Crystal, System, Functional, Remark, Thermodynamic threshold (T = 0 K) [eV]
SiBr2⁻ formation by electron attachment to gas-phase SiHBr2 with loss of a neutral hydrogen atom, -, B2GP-PLYP-D3(BJ)//ωB97X-D3(BJ), not checked against measurements, 0.58
the gas-phase dissociative ionization e⁻ + OsO3F2 → OsO3F + F⁺ + 2 e⁻, -, r2SCAN-D4//ωB97X-D3(BJ), not checked against measurements, 20.91
gas-phase dissociative attachment (e + CF3NO → NO⁻ + CF3), parent molecule: trifluoronitrosomethane, ωB97M-V//ωB97X-D3(BJ), not checked against measurements, 1.63
gas-phase dissociative electron attachment e⁻ + Ru(allyl)I(CO)2 → Ru(allyl)(CO)2⁻ + I, -, PBE0-D3(BJ)//ωB97X-D3(BJ), not checked against measurements, 0.50
reaction VO2Cl(g) + e⁻ → VO2⁺(g) + Cl(g) + 2e⁻, -, PBE0-D3(BJ)//ωB97X-D3(BJ), not checked against measurements, 12.94
gas-phase ion-pair formation e⁻ + Si(OEt)2 → Si(OEt)⁺ + OEt⁻ + e⁻, -, PBE0-D3(BJ)//ωB97X-D3(BJ), not checked against measurements, 9.26
gas-phase dissociative ionization e⁻ + SbH2Me → SbHMe⁺ + H + 2 e⁻, -, CCSD(T)//ωB97X-D3(BJ), not checked against measurements, 10.78
the gas-phase dissociative electron attachment e⁻ + RuOBr3 → RuOBr2 + Br⁻, -, B2GP-PLYP-D3(BJ)//ωB97X-D3(BJ), not checked against measurements; a ground state's spin is unsure, -1.22
CCl2Br⁻ formation by electron attachment to gas-phase CFCl2Br with loss of a neutral fluorine atom, -, ωB97M-V//ωB97X-D3(BJ), not checked against measurements, 2.42
gas-phase dissociative ionization e⁻ + GeMe(CF3) → Ge(CF3) + CH3⁺ + 2 e⁻, -, ωB97M-V//ωB97X-D3(BJ), not checked against measurements, 12.57
the gas-phase dissociative ionization e⁻ + SiCl3(OSiH3) → SiCl3⁺ + SiH3O + 2 e⁻, -, r2SCAN-D4//ωB97X-D3(BJ), not checked against measurements, 13.41
"process e⁻ + AlBr3(CO) → AlBr3⁻ + CO (DEA, gas phase)", -, PBE0-D3(BJ)//ωB97X-D3(BJ), not checked against measurements, -1.09
gas-phase dissociative ionization e⁻ + AuMe(NH3) → Au(NH3) + CH3⁺ + 2 e⁻, -, CCSD(T)//ωB97X-D3(BJ), not checked against measurements, 13.19
gas-phase dissociative ionization e⁻ + SiCl4(NHMe2) → SiCl3(NHMe2)⁺ + Cl + 2 e⁻, -, PBE0-D3(BJ)//ωB97X-D3(BJ), not checked against measurements, 9.17
gas-phase reaction e + BH3(OH2) → BH2(OH2) + H⁺ + 2e, -, PBE0-D3(BJ)//ωB97X-D3(BJ), not checked against measurements, 17.84
the gas-phase dissociative ionization e⁻ + VCl3(NCO) → VCl2(NCO)⁺ + Cl + 2 e⁻, -, PBE0-D3(BJ)//ωB97X-D3(BJ), not checked against measurements, 12.07
the gas-phase dissociative electron attachment e⁻ + CF3CH2OH → CF3CHOH + H⁻, "parent molecule: 2,2,2-trifluoroethanol", r2SCAN-D4//ωB97X-D3(BJ), not checked against measurements, 3.15
electron-impact ion-pair formation from gas-phase CH2FO giving HCHO⁺ and F⁻, parent molecule: fluoromethoxy radical, CCSD(T)//ωB97X-D3(BJ), not checked against measurements, 9.25
the gas-phase dissociative electron attachment e⁻ + TeO2 → TeO + O⁻, -, CCSD(T)//ωB97X-D3(BJ), not checked against measurements, 2.52
the gas-phase dissociative ionization e⁻ + TiMeCl2 → TiCl2 + CH3⁺ + 2 e⁻, -, B2GP-PLYP-D3(BJ)//ωB97X-D3(BJ), not checked against measurements, 12.23
the gas-phase dissociative electron attachment e⁻ + ZrS2 → ZrS + S⁻, -, CCSD(T)//ωB97X-D3(BJ), not checked against measurements; a ground state's spin is unsure, 3.05
the gas-phase dissociative ionization e⁻ + ZrCl3(NMe2) → ZrCl2(NMe2) + Cl⁺ + 2 e⁻, -, ωB97M-V//ωB97X-D3(BJ), not checked against measurements, 17.98
the gas-phase dissociative electron attachment e⁻ + RuOI2 → RuOI + I⁻, -, ωB97M-V//ωB97X-D3(BJ), "not checked against measurements; unsure, as CCSD(T) disagrees; a ground state's spin is unsure", -0.68
gas-phase dissociative attachment (e + Ta(CF3)F4 → CF3⁻ + TaF4), -, B2GP-PLYP-D3(BJ)//ωB97X-D3(BJ), not checked against measurements, 1.04